elementary step CHCHCCHCH* + * → CHCHCCH* + CH* on Mo(110) / r2SCAN+rVV10//rev-vdW-DF2 (remark: the same calculation in rev-vdW-DF2 missed its lab check) / energy barrier for the surface reaction from the adsorbed initial state 0.51 eV
elementary step Si(CH3)(OH)* + * → SiCH3* + OH* on Ru(0001) / rev-vdW-DF2 (remark: this method missed its lab check) / energy barrier for the surface reaction from the adsorbed initial state 0.68 eV